## pristine rhodium (111) substrate, Hf atom (bonded to 4 N, and to 3 Rh of the surface) of intact adsorbed Hf(NMe2)4, coverage = 1.01/nm2
r²SCAN ΔSCF on r²SCAN+rVV10 geometries results
remark: its lab check passed, but had no case like this; its calibration, in a metal, may not carry over; less sure for a transition metal in a compound
core-level Hf 4f7/2 binding energy (from the Fermi level, calibrated to one measured line): 15.17 eV

## F/a-HfO2 at 6.7 F atoms nm⁻², surface Hf atom (bonded to 5 O and F, and to N of the adsorbate; 3.3 Å below the adsorbate-free surface's top heavy atom) beside intact adsorbed SiMe3(NMe2), coverage = 0.84/nm2
HSE06 ΔSCF on r²SCAN+rVV10 geometries results
remark: its lab check passed, but had no case like this; one small patch, and a learned potential made the glass; the surface is metastable, as it has a lower form; its calibration, in a metal, may not carry over; less sure for a transition metal in a compound
core-level Hf 4f7/2 binding energy (from the vacuum level of the adsorbate-free surface, calibrated to one measured line): 22.56 eV

## NH2- and NH-covered beta-phase Si3N4(0001) (6.0 and 6.0 per nm², respectively), Hf atom (in C7H13HfN2; bonded to 2 N and 5 C, and to N of the surface) of the adsorbed product of the step N-Hf(C5H5)(NMe2)2* + NH3 → N-Hf(C5H5)(NH2)(NMe2)* + HNMe2 (earlier: HfCp(NMe2)3 binds at N-H and loses NMe2 as HNMe2), coverage = 0.67/nm2
r²SCAN ΔSCF on r²SCAN+rVV10 geometries results
remark: its lab check passed, but had no case like this; its calibration, in a metal, may not carry over; the product may have lower forms; less sure for a transition metal in a compound
core-level Hf 4f7/2 binding energy (from the vacuum level of the adsorbate-free surface, calibrated to one measured line): 19.54 eV

## AlN(10-10) fully covered with Al-NH2 and N-H groups (one NH2 per top Al, one H per top N), Hf atom (in H4HfN2; bonded to 2 N, and to 3 N of the surface) of the adsorbed product of the step N-H* + N-Hf(NH2)3* → (N)2Hf(NH2)2* + NH3 (earlier: HfCl4 binds at N-H and loses Cl as HCl, then NH3 replaces the grafted group's Cl with NH2, releasing HCl (three times)), coverage = 1.08/nm2
r²SCAN ΔSCF on r²SCAN+rVV10 geometries results
remark: its lab check passed, but had no case like this; its calibration, in a metal, may not carry over; the product may have lower forms; less sure for a transition metal in a compound
core-level Hf 4f7/2 binding energy (from the vacuum level of the adsorbate-free surface, calibrated to one measured line): 20.13 eV

## OH-terminated α-cristobalite SiO2(101) bearing 4.9 single Si–OH groups per square nanometer, Hf atom (in C3H11HfO3Si; bonded to 3 O, and to 2 O of the surface) of the adsorbed product of the step Hf-O-H* + SiMe3(NMe2) → Hf-O-SiMe3* + HNMe2 (earlier: HfCl4 binds at O-H and loses Cl as HCl, then H2O replaces the grafted group's Cl with OH, releasing HCl (three times)), coverage = 0.61/nm2
r²SCAN ΔSCF on r²SCAN+rVV10 geometries results
remark: its lab check passed, but had no case like this; its calibration, in a metal, may not carry over; the product may have lower forms; less sure for a transition metal in a compound
core-level Hf 4f7/2 binding energy (from the vacuum level of the adsorbate-free surface, calibrated to one measured line): 22.61 eV

## (0001) face of hexagonal-phase La2O3 after hydroxylation, with OH at an areal density of 10.0 nm⁻², Hf atom (in Cl3Hf; bonded to 3 Cl, and to 3 O of the surface) of the adsorbed product of the step O-H* + HfCl4 → O-HfCl3* + HCl, coverage = 0.83/nm2
HSE06 ΔSCF on r²SCAN+rVV10 geometries results
remark: its lab check passed, but had no case like this; one of several forms of this termination; the surface is metastable, as it has a lower form; its calibration, in a metal, may not carry over; the product may have lower forms; a little less sure, as it converged slowly; less sure for a transition metal in a compound
core-level Hf 4f7/2 binding energy (from the vacuum level of the adsorbate-free surface, calibrated to one measured line): 20.27 eV

## clean MgO(100), Hf atom (bonded to 4 N, and to O of the surface) of intact adsorbed Hf(NMe2)4, coverage = 0.71/nm2
PBEsol ΔSCF on r²SCAN+rVV10 geometries results
remark: its lab check passed, but had no case like this; its calibration, in a metal, may not carry over; less sure for a transition metal in a compound
core-level Hf 4f7/2 binding energy (from the vacuum level of the adsorbate-free surface, calibrated to one measured line): 19.75 eV

## Si(100)-(2×1), with one OH and one H on each dimer, and every OH on the same side of the row, Hf atom (in Cl3Hf; bonded to 3 Cl, and to 2 O of the surface) of the adsorbed product of the step O-H* + HfCl4 → O-HfCl3* + HCl, coverage 0.85 per nm²
r²SCAN ΔSCF on r²SCAN+rVV10 geometries results
remark: its lab check passed, but had no case like this; its calibration, in a metal, may not carry over; the product may have lower forms; less sure, as electrons probably drifted into a level that the hole pulls down; less sure for a transition metal in a compound
core-level Hf 4f7/2 binding energy (from the vacuum level of the adsorbate-free surface, calibrated to one measured line): 21.59 eV

## bare (001) surface of C54-TiSi2, Hf atom (bonded to 4 N, and to 2 Si of the surface) of intact adsorbed Hf(NMe2)4, coverage = 0.64/nm2
r²SCAN ΔSCF on r²SCAN+rVV10 geometries results
remark: its lab check passed, but had no case like this; the thin slab distorts; the surface is metastable, as it has a lower form; its calibration, in a metal, may not carry over; less sure for a transition metal in a compound
core-level Hf 4f7/2 binding energy (from the Fermi level, calibrated to one measured line): 15.44 eV

## bare wurtzite ZnO(10-10), Hf atom (in Cl2Hf; bonded to 2 Cl, and to 4 O of the surface) of the adsorbed product of the step HfCl3* → HfCl2* + Cl* (earlier: HfCl4 dissociates at its bond to Cl), coverage 0.75 per nm²
HSE06 ΔSCF on r²SCAN+rVV10 geometries results
remark: its lab check passed, but had no case like this; its calibration, in a metal, may not carry over; the product may have lower forms; less sure for a transition metal in a compound
core-level Hf 4f7/2 binding energy (from the vacuum level of the adsorbate-free surface, calibrated to one measured line): 21.91 eV

## amorphous Al2O3 with a surface OH density of 7.2 nm⁻², Hf atom (bonded to 4 I, and to 3 O of the surface) of intact adsorbed HfI4, coverage = 0.90/nm2
PBEsol ΔSCF on r²SCAN+rVV10 geometries results
remark: its lab check passed, but had no case like this; one small patch, and a learned potential made the glass; the surface is metastable, as it has a lower form; its calibration, in a metal, may not carry over; a bond of the surface opens; less sure for a transition metal in a compound
core-level Hf 4f7/2 binding energy (from the vacuum level of the adsorbate-free surface, calibrated to one measured line): 21.42 eV

## pristine iridium (111) substrate, Hf atom (in HfI3; bonded to 3 I, and to 3 Ir of the surface) of reacted HfI4 (split into HfI3 (on Ir) and I (on Ir)), coverage = 0.98/nm2
r²SCAN ΔSCF on r²SCAN+rVV10 geometries results
remark: its lab check passed, but had no case like this; its calibration, in a metal, may not carry over; other products may be lower; less sure for a transition metal in a compound
core-level Hf 4f7/2 binding energy (from the Fermi level, calibrated to one measured line): 15.40 eV

## Si0.5Ge0.5(100)-(2×1), with one H on each dimer atom, Hf atom (bonded to H and 4 Br) of intact adsorbed HfBr4, coverage 0.82 per nm²
HSE06 ΔSCF on r²SCAN+rVV10 geometries results
remark: its lab check passed, but had no case like this; one random arrangement of the alloy; its calibration, in a metal, may not carry over; less sure, as electrons probably drifted into a level that the hole pulls down; less sure for a transition metal in a compound
core-level Hf 4f7/2 binding energy (from the vacuum level of the adsorbate-free surface, calibrated to one measured line): 22.13 eV

## Mo(110), with half a layer of O in threefold hollows (2×1), Hf atom (in C6H18HfN3; bonded to 3 N, and to 2 O of the surface) of reacted Hf(NMe2)4 (split into C6H18HfN3 (on Mo and O) and C2H6N (on Mo)), coverage 0.89 per nm²
RPBE ΔSCF on r²SCAN+rVV10 geometries results
remark: its lab check passed, but had no case like this; its calibration, in a metal, may not carry over; other products may be lower; less sure for a transition metal in a compound
core-level Hf 4f7/2 binding energy (from the Fermi level, calibrated to one measured line): 15.43 eV

## hydroxylated bixbyite In2O3(111), with 3.4 bridging OH per nm², Hf atom (in Cl3Hf; bonded to 3 Cl, and to 2 O of the surface) of the adsorbed product of the step O-H* + HfCl4 → O-HfCl3* + HCl, coverage 0.56 per nm²
r²SCAN ΔSCF on r²SCAN+rVV10 geometries results
remark: its lab check passed, but had no case like this; its calibration, in a metal, may not carry over; the product may have lower forms; less sure for a transition metal in a compound
core-level Hf 4f7/2 binding energy (from the vacuum level of the adsorbate-free surface, calibrated to one measured line): 21.23 eV

## gaseous (cyclopentadienyl)tris(dimethylamido)hafnium (HfCp(NMe2)3), Hf atom (bonded to 3 N and 5 C), isolated molecule
r²SCAN ΔSCF on r²SCAN+rVV10 geometries results
remark: its lab check passed, but lacked some of these elements; its calibration, in a metal, may not carry over; less sure for a transition metal in a compound
core-level Hf 4f7/2 binding energy (from the vacuum level, calibrated to one measured line): 20.45 eV